First-principles data

r2SCAN+rVV10 run on Si on S's site in free-standing monolayer 1T-HfS2 (remark: a shallow level, mostly set by the cell's size; depends on the cell's size; one charge is never the lowest in HSE06 (negative U); such values missed their lab check) finished: trap level Et − Ev (+/2+) = 1.05 eV, trap depth Ec − Et (+/2+) = 0.57 eV, charge-state transition energy E(+2/+1) on the absolute vacuum scale = -5.66 eV
HSE06 run on β-Si3N4 [P63/m], Sn on Si's site (remark: the host's gap may be too narrow) finished: trap level Et − Ev (2-/0) = 4.27 eV, trap depth Ec − Et (2-/0) = 1.49 eV
HSE06 run on wurtzite AlN, Gd substituting for Al (GdAl) (remark: the host's gap may be too narrow; 4f levels left out) finished: trap level Et − Ev (0/+) = 0.23 eV, donor ionization energy (0/+) = 5.36 eV
DD-r2SCAN run on bixbyite In2O3, Be substituting for In (BeIn), indium site having 6 oxygen neighbours, mean distance 2.19 Å, excess of spin-up over spin-down worth 2 μB at charge +1 and 1 μB at charge 0 (remark: the same atoms are lower as another defect) finished: trap level Et − Ev (0/+) = 1.44 eV, donor ionization energy (0/+) = 2.08 eV
DD-RSH-CAM run on ordered inverse spinel Zn2SnO4 [No. 91], Sb substituting for Zn (SbZn), 4c Wyckoff site, 4 O neighbors, mean distance 1.99 Å (remark: the host's gap may be too wide) finished: trap level Et − Ev (+/3+) = 2.99 eV, trap depth Ec − Et (+/3+) = 1.79 eV
rev-vdW-DF2 run on titanium ad-atom on a single freestanding sheet of 2H-phase MoTe2 (remark: the same atoms are lower as another defect; such values missed their lab check) finished: trap level Et − Ev (+/2+) = -0.23 eV, trap depth Ec − Et (+/2+) = 1.34 eV, charge-state transition energy E(+2/+1) on the absolute vacuum scale = -5.31 eV, trap level Et − Ev (0/+) = 0.57 eV, donor ionization energy (0/+) = 0.54 eV, charge-state transition energy E(+1/0) on the absolute vacuum scale = -4.51 eV
HSE06 run on cristobalite-like GeSe2 [No. 122], Sb substituting for Se (SbSe) (remark: the host's gap may be too narrow; not checked against measurements) finished: trap level Et − Ev (0/+) = 0.83 eV, donor ionization energy (0/+) = 1.64 eV, acceptor ionization energy (-/0) = 1.68 eV, trap depth Ec − Et (-/0) = 0.79 eV
r2SCAN+rVV10 on r2SCAN geometries run on an extra Ru atom in amorphous GeSe2, mean over cells' lowest sites (remark: not checked against measurements; a learned potential made the glass; the guest binds to a flaw of the glass in some cells; charge or spin leaves the guest in some cells; inside a band) finished: trap level Et − Ev (2+/3+) = -0.73 eV